{"formula": "BaSrHfTiO6", "sg": "Pmm2", "xc": "DFT (PBE)", "electron effective mass [m_0]": 0.67}
{"formula": "Al2AsPO8", "sg": "I-4", "xc": "DFT (PBEsol)", "electron effective mass [m_0]": 0.76}
{"formula": "PbZnO2", "sg": "P4mm", "case": "sheet, 2 layers", "xc": "rVV10", "electron effective mass [m_0]": 0.37}
{"formula": "Hf3S5Se", "sg": "R3", "case": "sheet, 3 layers", "xc": "DFT-LDA", "electron effective mass [m_0]": 0.41}
{"formula": "In2GaAl3P2N4", "sg": "P1", "xc": "DFT (PBE)", "electron effective mass [m_0]": 0.16}
{"formula": "AgBiOCl2", "sg": "Cmcm", "case": "sheet, 2 layers", "xc": "DFT-LDA", "remark": "doubtful: the cells may differ in a second way, such as a distortion that only some of them made, so their differences needn't come from the stated change", "electron effective mass [m_0]": 0.57}
{"formula": "Li4Cu3AgS4", "sg": "I-42m", "xc": "r2SCAN meta-GGA", "electron effective mass [m_0]": 0.13}
{"formula": "MgZnGeS4", "sg": "Imma", "xc": "mBJ", "electron effective mass [m_0]": 0.54}